Computed values

[TASK] Ga vacancy near the interface of Si3N4 on polar Al0.25Ga0.75N, d = 3.2 Å from interface 1 on the Al0.25Ga0.75N side, metal-polar Al0.25Ga0.75N (0001) contacting Si3N4, 4×N coordination (remark: one site in one model; one charge is only metastable; the defect moves or rebonds away from this site; includes a wider rearrangement of the stack; a broken-symmetry spin state; the same calculation in HSE06 missed its lab check): transition level above valence band of Al0.25Ga0.75N (+2/+1) = -0.21 eV
[TASK] interstitial O near the interface of Al2O3 on Al0.25Ga0.75N(0001), 0.5 Å into the Al0.25Ga0.75N from interface 1, the Ga face, (0001), of Al0.25Ga0.75N against Al2O3, bonded to 1 Al + 3 Ga at charge +2, bonded to 1 Al + 2 Ga at charge -2 (remark: one site in one model; includes a wider rearrangement of the stack; the defect moves or rebonds away from this site; its depth differs with its charge; the same calculation in HSE06 missed its lab check): transition level above valence band of Al0.25Ga0.75N (0/-2) = 2.42 eV
[TASK] N vacancy near the SiO2/Al0.25Ga0.75N interface, polar faces of Al0.25Ga0.75N, depth 5.9 Å in Al0.25Ga0.75N, interface 2 = N-polar (000-1) Al0.25Ga0.75N meeting SiO2, 2 Al + 2 Ga nearest neighbours (remark: one site in one model; not converged with the cell's size; an unsure charge correction; the same calculation in HSE06 missed its lab check): transition level above valence band of Al0.25Ga0.75N (+3/+1) = 0.74 eV